Computed values

With PBEsol with the coupling to phonons, we obtain for ThRhGe in I4₁md a γ of 15.36 mJ/(mol K²).
With PBEsol with the coupling to phonons, we obtain for CoTe in P6₃/mmc a γ of 4.73 mJ/(mol K²).
With PBEsol with the coupling to phonons, we obtain for BaSrNb₂O₆ in Fm-3m a γ of 6.73 mJ/(mol K²).